Computed values

| formula | space group | case | theory | result |
|---|---|---|---|---|
| TaTi3Si4 | Pmmm | -0.8% uniaxial strain along [100] | GGA-PBEsol | V/N 14.4 Å^3/atom |
| ordered GaP₀.₅As₀.₅ | P-4m2 | +1% biaxial strain in the (100) plane, other dimensions held | GGA-PBE | electron effective mass 0.04 m0 |